DFT results

## bilayer of H-MoSTe (Te-Mo-S from the bottom) on H-MoSTe (S-Mo-Te from the bottom) sliding from AbA BcB to AbA CaC stacking, registry given bottom first, anions in caps
optB86b-vdW results
remark: not checked against measurements
lattice constant a (taken from the isolated layer and kept fixed): 3.339 Å
change in the electrostatic potential step (top vacuum minus bottom vacuum): 40.8 mV
switchable out-of-plane polarization P_2D (half the absolute change in dipole per area): 0.181 pC/m
monolayer 2D elastic constant C11: 112.0 N/m
monolayer 2D elastic constant C12: 23.7 N/m